We ran DFT (r2SCAN) on MgAu4Al2 in P63/mmc and found that its elastic shear modulus is 25.2 GPa, its Young's modulus is 70.8 GPa, its ν is 0.40, its D_calc is 12.1 g cm⁻³, its bulk modulus is 124 GPa and its A^U is 1.2.
When CaMg2Au3 in P4/mmm is calculated with DFT (r2SCAN), the NN Mg–Au separation is 2.82 angstrom and the NN Ca–Au separation is 3.14 angstrom.